Calculated properties

compound  symmetry  case  functional  remark  result
perovskite SrTiO3 with 3 Sr replaced by Ba in a supercell of 4 formula units  -  lowest arrangement found, (001) film clamped to the lattice of LaNiO3, space group P4mm, pseudocubic axes a ≤ b  LDA  not checked against measurements; for one orientation of the dopants; the cell is polar, so this may be a frozen ferroelectric's response; omits the quantum motion that keeps real SrTiO3 non-polar; includes local shifts around the defects  polarization estimated from nominal ionic charges 42.5 μC/cm2
β-trisilicon tetranitride  -  vacant N site (VN), N site type: 3 × Si at mean 1.73 Å, spin polarization 0 μB at q = +1 and 1 μB at q = 0  HISS  this method missed its lab check  transition level ε(0/1+) measured from the VBM 3.37 eV; transition level ε(0/1+) measured down from the CBM 3.25 eV
rutile TiO2  -  (001) film strained 50% of the way to the lattice of SnO2, space group I-4, the ideal rutile cell's axes a ≤ b, single domain at 0 K and fixed strain  LDA  the same calculation in r2SCAN+rVV10 missed its lab check; its symmetry isn't settled; undoped rutile TiO2 comes out much too soft  directionally averaged static relative permittivity ε_r 268; out-of-plane static dielectric constant 411; static dielectric tensor component ε_aa 197; static permittivity in the b direction 197; total (ionic + electronic) dielectric constant in the c direction 411
RuTi  Pm-3m  Co migration by the vacancy mechanism, on Ru's site, paired with a vacancy of Ru  optB86b-vdW on r2SCAN geometries  not checked against measurements  vacancy–solute binding energy, positive for attraction 0.15 eV
Cu(111) (clean surface)  -  surface Cu atom (bonded to 9 Cu, and to Cl and Al of the adsorbate; 0.1 Å above the adsorbate-free surface's top heavy atom; one of 2 alike) beside intact adsorbed AlCl3, θ = 1.14 nm⁻²  r2SCAN ΔSCF on r2SCAN+rVV10 geometries  its lab check passed, but had no case like this  Cu 2p3/2 XPS peak position on a Fermi-referenced binding-energy scale calibrated with one measured line 932.72 eV; ΔBE(Cu 2p3/2) vs. the substrate peak -0.08 eV; initial-state contribution to the Cu 2p3/2 core-level shift relative to the substrate peak -0.12 eV; ΔBE_final(Cu 2p3/2) vs. substrate peak 0.04 eV
CaNi2Si2  I4/mmm, tetragonal  monocrystalline, zero surface specularity, mean over crystallographic orientations  PBEsol + a Boltzmann size-effect model  not checked against measurements; its bulk resistivity comes from a calculation that missed its lab check  resistivity of a 5 nm wide square wire at 295 K 31.1 uOhm cm; resistivity of a 10 nm wide square wire at 295 K 21.5 uOhm cm; resistivity of a 20 nm wide square wire at 295 K 16.8 uOhm cm; resistivity of a 50 nm wide square wire at 295 K 14.0 uOhm cm
gas-phase dissociative ionization e⁻ + SiHMeCl → SiHMe + Cl⁺ + 2 e⁻  -  -  ωB97M-V//ωB97X-D3(BJ)  not checked against measurements  minimum energy thermochemically required for the reaction at 0 K 16.65 eV
ZrIn2  I4_1/amd, tetragonal  after r2SCAN structural relaxation  PBEsol  -  (ρ₀λ)_a, constant mean free path 20.0 ×10⁻¹⁶ Ω m²; (ρ₀λ)_c, constant mean free path 30.2 ×10⁻¹⁶ Ω m²; constant-mean-free-path ρλ (harmonic mean over the three principal axes) 22.6 ×10⁻¹⁶ Ω m²
HfZrO4  Pc  vacancy of O next to a vacancy of O, polar orthorhombic phase, Hf and Zr in alternate (001) planes, charge +2, on the O site with 2 Hf at 2.04 to 2.13 Å and 1 Zr at 2.17 Å and the O site with 2 Hf at 2.12 to 2.24 Å and 2 Zr at 2.15 to 2.26 Å  r2SCAN  the vacancy's electrons may be shared out unevenly  Hf Bader charge (one atom, 2.9 Å from the defect center) 2.62 e; Hf Bader charge (one atom, 3.1 Å from the defect center) 2.50 e; O Bader charge (one atom, 3.1 Å from the defect center) -1.32 e; O Bader charge (one atom, 3.4 Å from the defect center) -1.34 e; Zr Bader charge (one atom, 3.7 Å from the defect center) 2.17 e; O Bader charge (one atom, 3.7 Å from the defect center) -1.36 e
gaseous Rh(CH2CHCHCH2)Cp  -  partial pressure 10 Pa in 100 Pa of N2  unimolecular rate theory on ωB97M-V//PBE0-D3(BJ)  this method missed its lab check on main-group rates; the fastest channel needs a change of spin, so may be far slower; unsure, as CCSD(T) disagrees  upper-limit log10 k_tot (k_tot in s⁻¹), single-step unimolecular dissociation, all channels, 100 °C -22.3; upper-limit log10 k_tot (k_tot in s⁻¹), single-step unimolecular dissociation, all channels, 200 °C -13.3; upper-limit log10 k_tot (k_tot in s⁻¹), single-step unimolecular dissociation, all channels, 300 °C -7.4; upper-limit log10 k_tot (k_tot in s⁻¹), single-step unimolecular dissociation, all channels, 400 °C -3.3; T at which k_uni,max = 0.01 s⁻¹ (upper bound, all one-step unimolecular decomposition channels) 440 °C
[Zn(OH)4]²⁻ anion in water  -  tetrahedral, S = 0  ωB97M-V/SMD//B3LYP-D4 with no outer waters  -  HOMO eigenvalue -9.240 eV; lowest unoccupied molecular orbital (LUMO) energy (state may be diffuse) 1.025 eV; implicit solvation energy -962.3 kJ/mol; dipole moment about the center of mass 3.56 D
α-quartz silicon dioxide  -  O–Zr defect pair (O_i–Zr_Si), q = 0, point group C1  RPBE at r2SCAN's lattice  -  O–O bond length at the defect 1.558 Å
alpha-Al2O3  R-3c  Rh on Al's site, net spin 1 μB at charge +1 and 0 μB at charge 0  HSE06  such barriers missed their lab check, and real ones can be far lower  ΔE_b for hole capture, q = 0 (classical, from potential energy curves along the configuration coordinate) 0.13 eV; Marcus activation energy for hole capture by the defect in charge state 0 0.11 eV
nitrogen vacancy near the Al2O3/GaN(0001) interface  -  0.9 Å into the GaN from interface 2, the N face, (000-1), of GaN against Al2O3, total charge +2, reaction: H in the N vacancy → the vacancy + H on a nearby anion  HISS + transition-state theory with a kT/h prefactor  one path at one site in one model; the products have a lower arrangement; not checked against measurements  base-10 logarithm of the reverse rate constant (s⁻¹) including zero-point energy at 125 °C 9.1; base-10 logarithm of the reverse rate constant (s⁻¹) including zero-point energy at 400 °C 10.9
Si(100)-(2×1), with one H on each dimer atom  -  band of the scissor of CH2 bonded to C and N (mixed with the antisymmetric deformation of CH3 bonded to C; antisymmetric deformation of CH3 bonded to N; 2 modes per cell) at the reacting site after the step Si-H* + Hf(NEtMe)4 → Si-Hf(NEtMe)3* + HNEtMe, 1.2 nm² cell  r2SCAN+rVV10  not checked against measurements; this method's intensities are noisy on Si and Ge, and weak ones by twofold or more; the product may have lower forms  IR band intensity per simulation cell (electric field along the surface normal) 2.1 km/mol
H_i defect in amorphous In-Ga-Zn oxide, cation ratio In:Ga:Zn = 1:3:2  -  model 1 (168 atoms/cell)  HSE06 + transition-state theory with r2SCAN prefactors  a learned potential made the glass; the activation energy is too high, to judge by measurements  activation energy of the defect diffusion coefficient, charge +1, 100–400 °C 1.39 eV; base-10 logarithm of the diffusivity prefactor D_0 in cm²/s in the +1 charge state, 100–400 °C -1.0